First-principles data

TaMnFeSn [F-43m], neutral manganese vacancy, 32 atoms per supercell, pure elements as reference by MACE-MPA-0+D3(BJ) (machine-learned potential) (remark: doubtful: the cells may differ in a second way, such as a distortion that only some of them made, so their differences needn't come from the stated change) => defect formation enthalpy ΔH_f 0.41 eV
WMoSeTe3 [Pmm2], neutral Te-on-W antisite (next to 6 Te), 24-atom cell, from the pure elements by optB88-vdW (remark: doubtful: it includes the strain energy of another functional's geometry) => defect formation enthalpy ΔH_f 2.77 eV